First-principles data

Q: What does HSE06 give for Ta2Nb2TiN5 (P3m1, no. 156)?
A: The density of electronic states g(E) within roughly 0.2 eV on either side of the Fermi level is 0.192 states/eV per atom.

Q: What does WC give for Pb2Si (P3m1, no. 156)?
A: The density of electronic states g(E) within roughly 0.2 eV on either side of the Fermi level is 0.206 states/eV per atom.

Q: What does SG4 give for AuCd-type PtNb (under uniaxial strain of +0.8% in the [001] direction)?
A: The density of electronic states g(E) within roughly 0.2 eV on either side of the Fermi level is 0.841 states/eV per atom, the avg. Fermi velocity v_F is 4.063 10⁵ m/s, the E(ε) − E(0) is 1.017 meV atom⁻¹ and the axial stress under uniaxial loading (tensile positive) is 2.758 GPa.

Task: estimate the rSCAN result for W2NbTiN4 (Pmm2, no. 25).
Answer: density of electronic states g(E) within roughly 0.2 eV on either side of the Fermi level 0.303 states/eV per atom